DFT results

## aqueous oxidation of the Si-H bond of SiH(CH3)2-H (a cluster model of hydrogen-rich SiC or SiCO) by peracetic acid, extra explicit H2O: 3, etchant: 1 mol/L, mechanism: one-step oxidation
ωB97M-V/C-PCM//B3LYP-D4 results
remark: this method missed its lab check; the change with temperature is unreliable; B3LYP-D4 and ωB97M-V disagree, so the saddle may be misplaced; probably too high, as this functional overestimates saddles with a long O-O bond
base-10 logarithm of the per-bond Eyring rate in s⁻¹ at 80 °C and an etchant concentration of 1 mol L⁻¹: -9.7

## cyclo-[CCHCHCHCH] on Al-terminated NiAl(100)
rev-vdW-DF2 results
remark: this method missed its lab check
formation energy relative to CH4(g) and H2(g): 4.47 eV

## h-BN-like bulk ZnO (layers kept flat) with 4.17% of the cations replaced by Na and 2.08% of the O atoms removed for charge compensation, no applied stress, one SQS realization with cell contents Zn46Na2O47
r2SCAN results
remark: not checked against measurements
lattice constant a: 3.439 Å
unit-cell edge c: 4.453 Å

## amorphous mixed oxide of indium, gallium and zinc in the atomic proportions 3:2:1, O atom (bonded to 2 In and 1 Ga at 1.85 to 2.23 Å), pristine, quenched model 3
HSE06 on r2SCAN geometries results
remark: such values missed their lab check; a learned potential made the glass
C_Q(¹⁷O): 5.15 MHz

## 2H-MoSe2 (P63/mmc), K substitutional on Mo (K(Mo))
r2SCAN+rVV10 with HSE06 band edges results
remark: a charge may not be stable
(-/0) CTL above the VBM: 0.34 eV
(-/0) CTL below the CBM: 1.05 eV

## dissociation of adsorbed CoF2 into adsorbed CoF and F on the Co/Si-terminated CoSi2(110) surface
rev-vdW-DF2 results
remark: this method puts whole depositions too far uphill
energy of reaction with all species adsorbed separately: -0.96 eV

## wurtzite ZnO, Al–Cu complex (Al(Zn)–Cu(Zn)), charge +1, spin 1/2, about Cs symmetry, nucleus: Cu with 4 O at 1.92 to 2.18 Å, part of the defect and with the most spin
r2SCAN on HSE06 geometries results
remark: transition-metal guests' couplings missed their lab check; the orbital term is left out, and may be large
⁶³Cu anisotropic hyperfine constant b (A∥ = a + 2b): -243 MHz

## Si dangling bond (backed by three Si) with added CH3 near the interface of SiO2 on Si0.75Ge0.25(001) strained to Si, depth in Si0.75Ge0.25 = 0.8 Å, relative to interface 2
r2SCAN results
remark: one site in one model; its depth differs with its charge; this method missed its lab check
C-H bond distance, charge state 0: 1.083 Å
harmonic wavenumber of the C-H stretching vibration for charge state 0: 3176 cm^-1
C-H stretching-mode wavenumber including anharmonicity, charge state 0: 3065 cm^-1
harmonic vibrational frequency of the C-D stretch, charge 0: 2332 cm^-1
anharmonic C-deuterium stretching vibrational frequency in the 0 charge state: 2271 cm^-1